Formula  Space group  Case  Method  Remark  Result
Os<sub>3</sub>(CO)<sub>12</sub>(s)  -  P21/c phase, molecular solid, 4 formula units in each primitive cell  r2SCAN-D4//rev-vdW-DF2  the same calculation in rev-vdW-DF2 missed its lab check on differences between like compounds; melting and decomposition are ignored; this method overstates metal-organics' vapor pressures, on average over tenfold  log10 of the vapor pressure in Pa at 25 °C -2.3; log10 of the vapor pressure in Pa at 75 °C 0.7; log10 of the vapor pressure in Pa at 125 °C 3.0; temperature for a sublimation pressure of 1 Torr 378 K
Si dangling bond (two Si and one O back bonds) near the interface of HfO<sub>2</sub> on Si(001) with a SiO<sub>2</sub> interlayer  -  0.5 Å into the Si from interface 4, the lower (001) face of Si against SiO2, total charge 0, reaction: Si-H + H′2 → Si-H′ + HH′  r2SCAN+rVV10  one path at one site in one model; the reactants have a lower arrangement; the same calculation in HSE06 missed its lab check  forward activation energy 1.60 eV; reaction energy -0.69 eV
gas-phase dissociative ionization e⁻ + SiH(OMe) → Si(OMe)⁺ + H + 2 e⁻  -  -  ωB97M-V//ωB97X-D3(BJ)  not checked against measurements  thermodynamic energy threshold E<sub>thr</sub> at 0 K 9.25 eV
Ge(100)-(2×1), with one H on each dimer atom  -  etch step (*Ge)2(*GeH)GeH + CF3(g) → (*Ge)2(*GeH)Ge• + CHF3(g) (CF3• taking H), 1.28 nm² cell  r2SCAN+rVV10  not checked against measurements  ΔE<sub>rxn</sub> with reactants and products at infinite separation -1.47 eV; reaction energy from separated reactants to adsorbed products -1.65 eV; desorption energy of the gas-phase product 0.18 eV
interface-adjacent O vacancy in the Al<sub>2</sub>O<sub>3</sub>/4H-SiC(0001) heterostructure  -  1.8 Å deep in a-Al<sub>2</sub>O<sub>3</sub> on C-face 4H-SiC (000-1), interface 2, 3 Al neighbours  r²SCAN  one site in one model; not converged with the cell's size; the same calculation in HSE06 missed its lab check  effective correlation energy U (negative for negative-U behavior), charge state -1 0.54 eV
β-Si3N4(0001) with 6.0 NH2 and 6.0 NH per nm²  -  surface N atom (bonded to 2 H and Si, and to Hf of the adsorbate; level with the adsorbate-free surface's top heavy atom) beside intact adsorbed HfF4, coverage 0.67 per nm²  HSE06 ΔSCF on r2SCAN+rVV10 geometries  its lab check passed, but had no case like this  N 1s core ionization energy (relative to the vacuum level of the surface with no adsorbate, calibrated using one experimental peak) 403.29 eV; ΔBE(N 1s) vs. the substrate peak 2.86 eV
ε-zirconium(II) hydride  I4/mmm, no. 139  r2SCAN-relaxed structure  r2SCAN + Boltzmann transport with a constant mean free path  this method missed its lab check; the bands' parts of the mean Hall coefficient nearly cancel, so unequal scattering could change even its sign  apparent charge-carrier density from the modulus of the mean Hall constant at 295 K 1.62 ×10²² cm⁻³; μ<sub>H</sub>(295 K) per nm of mean free path 1.99 cm²/Vs
a-TiO<sub>2</sub> with a surface OH coverage of 4.1 per nm²  -  reaction O-[C5H13O2Si]* + MoO2Cl2 → O-MoOCl2(O[C5H13O2Si])* at a full inhibitor layer of trimethoxy(propyl)silane (bound by Si(nPr)(OMe)3 + H* → SiC5H13O2* + CH4O; 2.0 per nm²), in-plane cell area 1.46 nm², pressure of the gas 10 Pa  transition-state theory on ωB97M-V//r2SCAN+rVV10  not checked against measurements; an unconfirmed saddle; one patch of a glass that a learned potential made; with estimated vibrations  log10 of the first-order rate constant for reaction of the adsorbed species, in s⁻¹, at 400 °C -2.6
Al3Zr  I4/mmm  Zr on Al's site paired with one Al vacancy, D023 structure  r2SCAN + transition-state theory with r2SCAN vibrations  this method missed its lab check on diffusion in compounds; may not be converged with the cell's size  log10 D<sub>d</sub> ∥ c (defect diffusivity in cm²/s, T = 300 °C) -22.5
a-InGaZnO (In:Ga:Zn = 2:2:1)  -  O atom (bonded to 2 In and 1 Zn at 2.06 to 2.13 Å), undefected host, quenched structure no. 3  r2SCAN with semicore states  such values missed their lab check; a learned potential made the glass  ¹⁷O NMR quadrupolar coupling parameter C_Q 6.08 MHz
rhombohedral IGZO (ZnInGaO<sub>4</sub>)  R3m, no. 160  Sc-on-Zn substitution (ScZn), modeled as ordered, 1 x 10^20 defects per cm^3 of charge +1, ignoring phonon scattering by free carriers, mean over all directions  PBEsol (partly with r2SCAN force constants) + T-matrix and Boltzmann transport  the same calculation in r2SCAN missed its lab check on dopants that give free carriers; the defect's scattering is probably a little low; the real, disordered material conducts heat much less well; probably a little high, from the phonon mesh  lattice thermal conductivity suppression (1 − κ<sub>L</sub>/κ<sub>L</sub>,0) at room temperature 4.4 %; extra thermal resistivity at room temperature 2.0 m K/kW
hydroxylated α-Al2O3(0001), with 15.3 bridging OH per nm²  -  band of the O-H stretch of hydrogen-bonded OH bonded to two Al and Mo (the higher in wavenumber of 2 such; one mode per cell) at the reacting site after the step O-H* + MoOCl4 → O-MoOCl3* + HCl, 1.4 nm² cell  GGA-PBEsol  such values missed their lab check in r2SCAN+rVV10; the product may have lower forms  ω<sub>harm</sub> 3344 cm⁻¹
gas-phase ion-pair formation e⁻ + BiMe3 → BiMe2⁺ + CH3⁻ + e⁻  -  -  CCSD(T)//ωB97X-D3(BJ)  not checked against measurements  thermodynamic energy threshold E<sub>thr</sub> at 0 K 9.23 eV
CH<sub>3</sub>C(CH<sub>2</sub>)NC(a) → CH<sub>3</sub>C(CH)NC(a) + H(a) on the Ni(111) facet  -  -  r2SCAN+rVV10//rev-vdW-DF2  not checked against measurements  surface reaction energy ΔE, each adsorbate in its own cell -0.12 eV
gas-phase reaction CH3C(O)OH + cyclo[OSiH2OSiH2] → CH3C(O)OSiH2OSiH2OH  -  second reactant: a molecular model of a siloxane ring of two Si; surface modeled: silica  PW6B95-D3(BJ)//ωB97X-D3(BJ)  not checked against measurements  enthalpy barrier at 298 K with respect to the free reactants on the singlet potential energy surface -30.1 kJ/mol
Si(100)-(2×1):H with one H on each dimer atom  -  etch step F2(g) → F (on a further Si and a further Si) + F (on the site's own Si), with the surface's Si-Si parted (the first reaction of F2 near the Si-Si dimer bond of (*Si)2(*SiH)SiH), A = 1.18 nm² per surface cell  r2SCAN+rVV10  this method missed its lab check on barriers; another bond may react more easily; no saddle was found  E<sub>a</sub> from the initial state of the path 0.00 eV